Simulation summary

1. wurtzite AlN [P63mc], Zn on Al's site next to a vacancy of N, net spin 1 μB at charge -1 and 0 μB at charge -2: HISS (remark: such values missed their lab check) relaxation energy in charge state -1, from the equilibrium geometry of charge state -2 0.86 eV, Huang–Rhys factor S for relaxation in charge state -1 from the geometry of charge state -2 18, ħω_eff, charge state q = -1, along the -1/-2 configuration coordinate 42 meV, relaxation energy in charge state -2, from the equilibrium geometry of charge state -1 0.83 eV, Huang–Rhys factor S for relaxation in charge state -2 from the geometry of charge state -1 16, ħω_eff, charge state q = -2, along the -1/-2 configuration coordinate 43 meV
2. tetragonal copper dialuminide [I4/mcm], free-standing (101) nanofilm (thickness 1.12 nm), 18 atomic planes, both sides ending in Al 0.34 Å above the adjacent Cu plane as cut, ordered N overlayer adsorbed on the upper side at 4.3 atoms nm⁻², current in the [010] direction at 300 K: RPBE on rescaled r²SCAN geometries (remark: not checked against measurements; partly reconstructed from the ideal cut) ballistic conductance per unit width at E − EF = -0.2 eV 7.43 G₀/nm, ballistic conductance per unit width at E − EF = -0.1 eV 6.96 G₀/nm, ballistic conductance per unit width at E − EF = +0.1 eV 6.22 G₀/nm, ballistic conductance per unit width at E − EF = +0.2 eV 6.00 G₀/nm
3. α-cristobalite SiO2(101) with a surface NH2 density of 4.9 nm⁻², etch step (*O)3SiF + HCl(g) → (*O)2SiClF + *OH (HCl breaking the Si-O back bond), simulation cell of 1.63 nm²: HSE06-D3(BJ)//r²SCAN+rVV10 (remark: not checked against measurements; a proton is already shared or passed in the adsorbed state; the surface is metastable, as it has a lower form) E_ads = E(surface + reactant) − E(surface) − E(reactant) -0.72 eV
4. O-site F in amorphous In-Zn mixed oxide ([In]:[Zn] = 1:5): hybrid DFT (HSE06) (remark: a learned potential made the glass; not checked against measurements; a lower hop is often missed; one hop doesn't show how mobile it is; the sites that gave a value needn't be typical) σ over sites of the minimum single-hop migration barrier, F at q = +1 0.42 eV
5. an O vacancy near the interface of amorphous HfO2 on amorphous In2O3, 3.2 Å into the amorphous HfO2 from interface 1, at a site bonded to 3 Hf: hybrid DFT (HSE06) (remark: one site in one model; the defect moves or rebonds away from this site) total spin magnetic moment (q = +2) 0.00 μB, nearest Hf–Hf spacing across the vacancy for q = +2 3.46 Å
6. orthorhombic disilicon dinitride oxide [Cmc21], B-F pair (B(Si)–F(O)), charge -1, spin 1/2, about C1 symmetry, nucleus: N with 3 Si at 1.69 to 1.79 Å, 1.79 Å from the atom with the most spin: r²SCAN on HSE06 geometries (remark: this charge is never the stable one) ¹⁴N NQCC -2.09 MHz, ∫(ρ↑ − ρ↓) dV over the atom's Voronoi cell 0.026 electrons
7. gas-phase reaction of dicarbonyl(cyclopentadienyl)ethylruthenium with CH3CH2OH to form Ru(CH3CH2O)(C2H5)(CO)2 and cyclopentadiene: r²SCAN-D4//ωB97X-D3(BJ) (remark: the same calculation in ωB97M-V missed its lab check on activation energies; the saddle lies below the separated products) singlet TS enthalpy relative to isolated reactants (T = 298 K) 87.8 kJ mol⁻¹
8. BP atop Se-Mo-S (bottom to top) MoSSe, AbA Ac stacking, atomic planes listed from the bottom, A/B/C for anions, layers strained to share one in-plane unit cell: rev-vdW-DF2 (remark: not checked against measurements) electrostatic potential difference (vacuum above minus vacuum below) -563.5 mV
9. Ag diffusion along the coincidence interface of Cu(111) with bcc Ta(110), matched at 14:10 surface cells, rotated by 10.2°, Ta strained by 3.1% and -2.7%: RPBE (remark: the same calculation in r2SCAN missed its lab check; an idealized interface) ΔE_sub of Ag relative to the most stable Ag state there 0.00 eV, energy of the Ag–vacancy pair on the Cu lattice sites above the Ag ground-state configuration there 0.50 eV
10. Ta(CH3)3(OH)Cl + H2O → Ta(CH3)3(OH)2 + HCl TS (protolysis, gas phase), along the singlet reaction coordinate: ωB97X-D3(BJ) imaginary frequency magnitude 650 cm^-1, sum of Hirshfeld atomic charges Σq over the fragment from reactant 1 -0.06 e
11. monoclinic ZrO2 [P21/c], Mg on Zr's site next to Si on Zr's site, charge -2, atom: Mg with 7 O at 2.01 to 2.43 Å and 1 Si at 2.87 Å, part of the defect: HSE06 ΔSCF on r²SCAN geometries (remark: such values missed their lab check, which had only other elements; the frozen core may make Mg's shifts 10 to 20% too large) Mg 2p core-level binding energy shift relative to substitutional Mg on the Zr site in charge state -2 0.05 eV
12. SiO2 on the (110) surface of Si0.75Ge0.25 constrained in plane to the silicon lattice, Si atom (bonded to 1 B at 2.07 Å, 2 Si at 2.35 to 2.36 Å and 1 Ge at 2.45 Å; bonded to the added B; 0.8 Å into the Si0.75Ge0.25 from the interface) at a Si dangling bond (backed by two O and one Si) with B in place of the Si (charge 0; 1.1 Å into the amorphous SiO2 from the interface) in a stack: HSE06 ΔSCF (remark: atoms' shifts narrowly missed their lab check; one small model of the interface; the frozen core made Si's shifts 12% too large in test molecules) XPS binding-energy shift of Si 2p from the same atom's defect-free value 0.07 eV
13. adsorbate-free In0.5Ga0.5As(110), recoil ejection of In from the surface, PKA: In, 3 In-As bonds to the surface, depth 0.71 Å below the highest atom, polar angle 50° from the outward normal, random unblocked azimuth, 1.46 nm² cell, 0 K: r²SCAN molecular dynamics (remark: not checked against measurements) est. post-escape outward K.E. of In (recoil energy 11.23 eV) 0.55 eV, est. post-escape outward K.E. of In (recoil energy 12.06 eV) 0.75 eV
14. heavily thallium-doped 3C-SiC (F-43m, doping concentration 1.5×10²¹ cm⁻³, 3.12% C-site substitution), neutral impurities periodically arranged on sites of -43m symmetry, cell dimensions from r2SCAN for the undoped crystal: DFT (r2SCAN) (remark: not checked against measurements) avg. NN bond length at the Tl atom 2.299 Å, deviation of the thallium position from the ideal site 0.00 Å, mag. moment/dopant 1.05 μB, mean nearest-neighbour distance at the substitution site in the pristine host 1.887 Å
15. interstitially incorporated Ni in amorphous GeSe, charge q = -1, EF − E_VBM = Eg/2, mean of the per-cell minimum-energy sites: DFT (r2SCAN) (remark: not checked against measurements; a learned potential made the glass) heat of solution relative to bulk Ni -0.05 eV, solution energy relative to a free Ni atom -4.64 eV
16. interstitially incorporated Mo in amorphous Ta50Si20N30, seeded in the largest open-volume sites and relaxed, site-averaged: RPBE on r²SCAN geometries (remark: not checked against measurements; a learned potential made the glass; the glass settled further at some sites; an estimate, as the glass settled further at some sites) heat of solution relative to bulk Mo 0.30 eV
17. (2×1)-O/W(110) with 1/2 ML of O at 3-fold sites, reaction NH3 → NH2* + H* (dissociative adsorption), A = 1.13 nm² per surface cell: r²SCAN+rVV10 (remark: not checked against measurements) adsorption energy before reaction, E(adsorbed) − E(separated) -1.19 eV, product energy referenced to the separated reactants -1.72 eV
18. otherwise H-covered Si(001)-2×1, band of the Si-Si stretch of SiH3 bonded to Si (mixed with the motion of the slab's own bonds; one mode per cell) at the reacting site after the step Si2H6(g) → SiH3* + SiH3* (at the two atoms of one dimer (bare Si and bare C)), 2.4 nm² cell: DFT (PBEsol) (remark: the product may have lower forms) mean bond length ⟨r⟩ of the stretching bonds 2.346 Å
19. rock-salt magnesium oxide, diffusion of interstitial S, path: the lowest for long-range travel, charge 0: DFT (r2SCAN) (remark: a rival form or path lies close; not checked against measurements) migration barrier at a hydrostatic volumetric strain of -1.5% 1.042 eV, migration barrier at a hydrostatic volumetric strain of +1.5% 1.045 eV, Em at -2% biaxial (001) in-plane strain, most favourable orientation 0.764 eV, Em at +2% biaxial (001) in-plane strain, most favourable orientation 0.750 eV, diffusion barrier for the most favourable orientation under uniaxial [110] loading, strain -1% 1.052 eV, diffusion barrier for the most favourable orientation under uniaxial [110] loading, strain +1% 0.926 eV
20. amorphous In-Ga-Zn oxide (In:Ga:Zn = 2:3:1), In atom (bonded to 5 O at 2.08 to 2.27 Å), defect-free, quenched sample 7: HSE06 on r²SCAN geometries (remark: such values missed their lab check, which had only other elements; a learned potential made the glass) indium-115 quadrupolar coupling C_Q 336 MHz
21. C-type scandium oxide, Fe–vacancy pair moving on the Sc sublattice, path: the lowest for long-range travel, charge -3: DFT (r2SCAN) (remark: not checked against measurements) diffusion energy barrier 2.36 eV
22. rutile germanium dioxide, Ga-Ga pair (Ga(Ge)–Ga(Ge)), ground-state structure at each charge state q: hybrid DFT (HSE06) (remark: the supercell may bias an open shell's anisotropy; not checked against measurements) slope of defect formation energy vs. (001) biaxial tensile strain, charge state -1, Fermi level at VBM -110 meV/%, linear coefficient of E_f(ε) for uniaxial stress in the [100] direction, ε > 0 in tension, charge state -1, εF at the VBM -30 meV/%
23. reaction Ni(C3H5)(C5H5) + SiCl(CH3)3 → NiCl(C5H5) + Si(CH2CHCH2)(CH3)3 in the gas phase: transition-state theory with Eckart tunneling on ωB97M-V//ωB97X-D3(BJ) (remark: not checked against measurements; needs a change of spin, so may be far slower; a path in another spin may be far faster) log10 of the HPL rate coefficient (cm³ molecule⁻¹ s⁻¹) on the triplet PES at 100 °C -35.3, log10 of the HPL rate coefficient (cm³ molecule⁻¹ s⁻¹) on the triplet PES at 200 °C -30.9, log10 of the HPL rate coefficient (cm³ molecule⁻¹ s⁻¹) on the triplet PES at 300 °C -28.1, log10 of the HPL rate coefficient (cm³ molecule⁻¹ s⁻¹) on the triplet PES at 400 °C -26.0
24. monoclinic hafnium oxide [P21/c], Ti-Li pair (Ti(Hf)–Li(i)), spin-polarized, total moment 0 μB at charge state +1 and 1 μB at charge state 0: DFT (r2SCAN) (remark: such values missed their lab check) relaxation energy in charge state +1, from the equilibrium geometry of charge state 0 0.89 eV, Huang–Rhys factor S for relaxation in charge state +1 from the geometry of charge state 0 17, ħω_eff, charge state q = +1, along the +1/0 configuration coordinate 44 meV, relaxation energy in charge state 0, from the equilibrium geometry of charge state +1 0.91 eV, Huang–Rhys factor S for relaxation in charge state 0 from the geometry of charge state +1 18, ħω_eff, charge state q = 0, along the +1/0 configuration coordinate 43 meV